Calculated properties

[ωB97M-V/SMD//B3LYP-D4] second intermediate (INT2) in Si-N bond cleavage by OH⁻(aq) in silicon nitride represented by the cluster Si(NH₂)₂(OH)-NH₂, 3 further explicit waters, etchant at 1 mol/L, associative path; at this point: adduct: Si-N WBO (bond to leaving group) = 0.33, IAO net charge q(Si) of the central atom = 1.77 e, IAO partial charge of the leaving nitrogen atom = -0.77 e
[ωB97M-V/SMD//B3LYP-D4] the second intermediate in the aqueous cleavage of the Si-N bond of SiF3-N(SiH3)2 (a cluster model of silicon nitride) by water (helped by H2SO4), 3 further explicit waters, etchant at 1 mol/L, its parts already together, associative path; at this point: adduct: Si-N WBO (bond to leaving group) = 0.45, IAO net charge q(Si) of the central atom = 2.00 e, IAO partial charge of the leaving nitrogen atom = -1.11 e, WBI(Si–O, new bond) = 0.65
[ωB97M-V/SMD//B3LYP-D4] intermediate in the aqueous cleavage of the Si-N bond of Si(OH)3-NH2 (a cluster model of silicon nitride) by two HF, 3 further explicit waters, etchant at 1 mol/L, its parts already together, associative path; at this point: adduct: Si-N WBO (bond to leaving group) = 0.44, IAO net charge q(Si) of the central atom = 1.92 e, IAO partial charge of the leaving nitrogen atom = -0.77 e, WBI(Si–F, new bond) = 0.52
[ωB97M-V/SMD//B3LYP-D4] the fourth intermediate in the aqueous cleavage of the Si-N bond of Si(NHSiH3)2F-NHSiH3 (a cluster model of silicon nitride) by water (helped by H2PO4⁻), 3 further explicit waters, etchant at 1 mol/L, associative path; at this point: adduct: Si-N WBO (bond to leaving group) = 0.43, IAO net charge q(Si) of the central atom = 1.79 e, IAO partial charge of the leaving nitrogen atom = -0.94 e, WBI(Si–O, new bond) = 0.66
[ωB97M-V/SMD//B3LYP-D4] first intermediate in the aqueous cleavage of the Si-N bond of Si(OH)3-NHCH3 (a cluster model of SiCN) by F⁻, 3 further explicit waters, etchant at 1 mol/L, associative path; at this point: adduct: Si-N WBO (bond to leaving group) = 0.71, IAO net charge q(Si) of the central atom = 1.85 e, IAO partial charge of the leaving nitrogen atom = -0.85 e, WBI(Si–F, new bond) = 0.41
[ωB97M-V/SMD//B3LYP-D4] the fourth transition state in the aqueous cleavage of the Si-N bond of Si(NH2)3-NHSiH3 (a cluster model of silicon nitride) by HF2⁻ with NH4⁺, 3 further explicit waters, etchant at 1 mol/L, its parts already together, associative path; at this point: Si-N breaks: Si-N WBO (bond to leaving group) = 0.10, IAO net charge q(Si) of the central atom = 1.84 e, IAO partial charge of the leaving nitrogen atom = -1.02 e
[ωB97M-V/SMD//B3LYP-D4] second saddle point on the path by which water, aided by H₂SO₄, cleaves the Si–N bond of the silicon nitride model compound Si(NH₂)₃-N(SiH₃)₂ in aqueous solution, 3 further explicit waters, etchant at 1 mol/L, its parts already together, associative path; at this point: H transfer: Si-N WBO (bond to leaving group) = 0.73, IAO net charge q(Si) of the central atom = 1.72 e, IAO partial charge of the leaving nitrogen atom = -1.33 e
[ωB97M-V/SMD//B3LYP-D4] fifth transition state in the aqueous cleavage of the Si-N bond of Si(NH2)3-NHSi(CH3)3 (a cluster model of SiCN) by HF with H3O⁺, 3 further explicit waters, etchant at 1 mol/L, its parts already together, associative path; at this point: H transfer: Si-N WBO (bond to leaving group) = 0.50, IAO net charge q(Si) of the central atom = 1.77 e, IAO partial charge of the leaving nitrogen atom = -0.93 e